Computed values

Within r²SCAN, RhLi₄H₄ (I4/m) is found to have a principal EFG component Vzz at the Li site of -0.19 ×10²¹ V/m², an asymmetry parameter of the electric field gradient at Li of 0.96, a size of the Li NMR quadrupolar coupling CQ of 0.179 MHz, a highest Li NQR frequency of 0.102 MHz, a principal EFG component Vzz at the Rh site of 1.42 ×10²¹ V/m² and an asymmetry parameter of the electric field gradient at Rh of 0.00.
GaLaCa₂O (P4/mmm) was studied in r²SCAN, where its mean Bader charge on calcium atoms equals 1.30 e, its mean Bader charge on lanthanum atoms equals 1.29 e, its mean Bader charge on gallium atoms equals -2.37 e and its mean Bader charge on oxygen atoms equals -1.52 e.
Ga₆MgLa₂ (P-3m1) was studied in r²SCAN, where its Fermi-level DOS projected onto La 5d orbitals (per eV per La atom) equals 0.36, its Fermi-level DOS projected onto La 4f orbitals (per eV per La atom) equals 0.093, its Fermi-level DOS projected onto Ga 4s orbitals (per eV per Ga atom) equals 0.056 and its Fermi-level DOS projected onto Ga 4p orbitals (per eV per Ga atom) equals 0.22.
Within r2SCAN+rVV10, C₉H₁₄N₄O₄ (P2₁) is found to have an energy above the hull (EAH) of 224 meV/atom, an E_coh of 4.60 eV per atom and a density of 1.61 g/cc.
Hf3C2O (C2/m) was studied in r²SCAN, where its DOS at EF with SOC equals 0.24 per eV per atom and its atomization energy per atom with SOC equals 7.69 eV per atom.
Mo₅W₆Zr (Immm) was studied in r²SCAN, where its spectral extent of optical hyperbolicity equals 0.00 eV and its absorptive part ε2 of the interband dielectric function averaged from 800 to 2500 nm equals 39.
Within r2SCAN+rVV10, La₆P₅Te (C2/m) is found to have a N(EF) of 0.21 per eV per atom.
Au₂Pd₃Mn₂ (C2/m) was studied in r²SCAN, where its ΔHf equals -0.4 eV per atom.
Sc5SbS4 (Immm) was studied in r²SCAN, where its B0 equals 95 GPa.
Pd₂₀Sr₃P₆ (Fm-3m) was studied in r²SCAN, where its shear modulus equals 37.1 GPa, its elastic modulus (E) equals 103 GPa, its lateral contraction ratio ν equals 0.38, its density equals 9.19 g/cc, its bulk modulus of elasticity equals 143 GPa and its universal anisotropy equals 0.32.
IrRuFeW (Pmmm) was studied in r²SCAN, where its N(EF) equals 0.60 per eV per atom.
Sc6Pd5Bi (Immm) was studied in r²SCAN, where its ΔHf equals -0.8 eV per atom.